When the solute element Sn at the (111)-oriented free surface of Co (space group Fm-3m) (unreconstructed, with the B step (close-packed, with a triangular microfacet), on the vicinal (332) surface with terraces 11.3 Å wide, one Sn per 7.3 Å of step, with Sn in place of a top-layer Co atom in the terrace's middle) is calculated with PBEsol, the Δz above the unrelaxed top layer of the terrace is 0.64 Å and the shortest tin-cobalt distance is 2.59 Å.

When the solute element Au at the (111)-oriented free surface of Cu (space group Fm-3m) (unreconstructed, with the A step (close-packed, with a square microfacet), on the vicinal (557) surface with terraces 12.4 Å wide, one Au per 7.6 Å of step, with Au in place of a top-layer Cu atom in the terrace's middle) is calculated with PBEsol, the Δz above the unrelaxed top layer of the terrace is 0.16 Å and the shortest gold-copper distance is 2.57 Å.